Simulation summary

silanol-terminated SiO₂(101) in the α-cristobalite structure, α_OH = 4.9 OH/nm² (single silanols only), reaction O-BMe2* + O3 → O-BMe(OOOMe)* (oxidant's insertion; following O-H* + BMe3 → O-BMe2* + CH4; the grafted B is bonded to one O of the surface), 1.63 nm² supercell; transition-state theory on r²SCAN+rVV10 (remark: not checked against measurements; a barrierless path may exist; a lower path may exist; one determinant describes ozone poorly; other bonds change too); lg(k/s⁻¹), adsorbed state → TS, at 300 °C 9.5; lg(k/s⁻¹), adsorbed state → TS, at 400 °C 9.7